When Mn on the Co site in Al4CuCo2Ru in C2/m, monoclinic (sublattice concentration 1/8) is calculated with r2SCAN+rVV10, the density of states within about 0.4 eV of the Fermi level is 0.397 states/eV per atom.
When Cu4HfMg in F-43m, cubic is calculated with r2SCAN, the density of states within about 0.4 eV of the Fermi level is 0.379 states/eV per atom.
When Cu substituting for Ti in TiCr2 in Fd-3m (1 in 8) is calculated with PBEsol, the density of states within about 0.4 eV of the Fermi level is 0.892 states/eV per atom.
When a neutral S vacancy (site 3 of 3) in Sc8P3S4 in C2/m, monoclinic (calculated in a cell of 30 atoms) is calculated with PBEsol, the density of states within about 0.4 eV of the Fermi level is 0.449 states/eV per atom.
When TiTaMoAl in P4mm is calculated with HSE06, the density of states within about 0.4 eV of the Fermi level is 0.381 states/eV per atom.
When BiIn2Ni2 in P3m1, trigonal is calculated with HLE17, the density of states within about 0.4 eV of the Fermi level is 0.455 states/eV per atom.
When In on the Ti site in A15 AuTi3 (sublattice concentration 1/24) is calculated with r2SCAN, the density of states within about 0.4 eV of the Fermi level is 1.012 states/eV per atom.
We ran HISS on a neutral Ge vacancy (site 6 of 6) in Sn4Ge3 in P1, triclinic (calculated in a cell of 28 atoms) and found that its density of states within about 0.4 eV of the Fermi level is 0.213 states/eV per atom.
We ran r2SCAN on Fe on the Mo site in PtCo4Mo in F-43m, cubic (sublattice concentration 1/4) (remark: doubtful) and found that its density of states within about 0.4 eV of the Fermi level is 1.012 states/eV per atom, its spin polarisation near the Fermi level is -53.43 %, its net spin moment of the cell is 29.63 μB and its largest spin moment on one atom is 3.141 μB.
We ran r2SCAN on delta-Al3Ni2 and found that its density of states within about 0.4 eV of the Fermi level is 0.267 states/eV per atom.
When a neutral O interstitial in Sr3Au4Cu2 in C2/m (27-atom cell) is calculated with r2SCAN+rVV10, the density of states within about 0.4 eV of the Fermi level is 0.324 states/eV per atom.
We ran r2SCAN on Ga on the In site in In3RhMg3 in P6_3/mmc, hexagonal (sublattice concentration 1/12) and found that its density of states within about 0.4 eV of the Fermi level is 0.354 states/eV per atom.
When W on the Mo site in Mn3CrMo2 in R-3m, rhombohedral (sublattice concentration 1/8) is calculated with r2SCAN (remark: doubtful), the density of states within about 0.4 eV of the Fermi level is 0.905 states/eV per atom, the spin polarisation near the Fermi level is -7.05 %, the net spin moment of the cell is 20.65 μB and the largest spin moment on one atom is 2.439 μB.
We ran HISS on Pd on the Ni site (site 1 of 4) in Ni11CoFe4 in P4/mmm, tetragonal (9.09% Pd-doped) (remark: doubtful: the cell isn't fully relaxed) and found that its density of states within about 0.4 eV of the Fermi level is 0.263 states/eV per atom, its spin polarisation near the Fermi level is -33.35 %, its net spin moment of the cell is 23.28 μB and its largest spin moment on one atom is 3.534 μB.
We ran r2SCAN+D3(BJ)-ATM on PtYCa2Sr in P4/mmm, tetragonal and found that its density of states within about 0.4 eV of the Fermi level is 0.777 states/eV per atom.
When a neutral Si antisite on the Nb site in WNbGeSi3 in P4mm, tetragonal (calculated in a cell of 24 atoms) is calculated with LAK, the density of states within about 0.4 eV of the Fermi level is 0.271 states/eV per atom.
We ran optB88-vdW on As on the S site in V2CS2 in R-3m, rhombohedral (sublattice concentration 1/14) and found that its density of states within about 0.4 eV of the Fermi level is 0.388 states/eV per atom.
We ran rVV10 on titanium monotelluride in P4/nmm, tetragonal and found that its density of states within about 0.4 eV of the Fermi level is 0.860 states/eV per atom.
When Ge on the In site in L12 InPt3 in Pm-3m, cubic (sublattice concentration 1/8) is calculated with LDA, the density of states within about 0.4 eV of the Fermi level is 0.676 states/eV per atom.
We ran SOGGA11 on Ge on the Si site in ZnPt2Si2 in C2/m, monoclinic (12.5% Ge-doped) and found that its density of states within about 0.4 eV of the Fermi level is 0.278 states/eV per atom.
We ran SOGGA on Ca2N in R-3m and found that its density of states within about 0.4 eV of the Fermi level is 0.310 states/eV per atom.
When AlCu6La2 in P-3m1, trigonal is calculated with r2SCAN, the density of states within about 0.4 eV of the Fermi level is 0.519 states/eV per atom.
We ran r2SCAN+rVV10 on As on the Ge site (site 2 of 4) in Nb3Sc2Ge3 in Amm2, orthorhombic (sublattice concentration 1/12) and found that its density of states within about 0.4 eV of the Fermi level is 0.496 states/eV per atom.
When a neutral Fe vacancy (next to 7 Co and 1 Fe) in Co4Fe3 in R-3m, rhombohedral (calculated in a cell of 28 atoms) is calculated with PBEsol, the density of states within about 0.4 eV of the Fermi level is 0.863 states/eV per atom, the spin polarisation near the Fermi level is -54.62 %, the net spin moment of the cell is 56.29 μB and the largest spin moment on one atom is 2.742 μB.
When Al3V5 in C2/m, monoclinic is calculated with r2SCAN+SOC, the density of states within about 0.4 eV of the Fermi level is 0.809 states/eV per atom.
When Sb on the Al site in B2 ruthenium aluminide (6.25% Sb-doped) is calculated with HSE06, the density of states within about 0.4 eV of the Fermi level is 0.543 states/eV per atom.
We ran HSE06 on As substituting for Si (next to 6 Mo, 3 Si and 1 Ti) in Ti2Mo4Si5 in C2/c (1 in 20) and found that its density of states within about 0.4 eV of the Fermi level is 0.419 states/eV per atom.
When TiMo3Se3Te5 in P1 is calculated with HSE06, the density of states within about 0.4 eV of the Fermi level is 0.301 states/eV per atom.
We ran r2SCAN+SOC on Ru6Nb2TaTi3 in P-3m1, trigonal and found that its density of states within about 0.4 eV of the Fermi level is 1.043 states/eV per atom.
When Fe on the Ni site (12-fold site) in Ni5TiSi in P4/mmm, tetragonal (sublattice concentration 1/20) is calculated with HSE06, the density of states within about 0.4 eV of the Fermi level is 0.175 states/eV per atom.
When a neutral interstitial H atom in La6As2P3Se in P-1, triclinic (calculated in a cell of 36 atoms) is calculated with optB88-vdW, the density of states within about 0.4 eV of the Fermi level is 0.182 states/eV per atom.
We ran HSE06 on a neutral V-on-Mn antisite in TiV2Mn in Immm (36-atom cell) and found that its density of states within about 0.4 eV of the Fermi level is 0.749 states/eV per atom.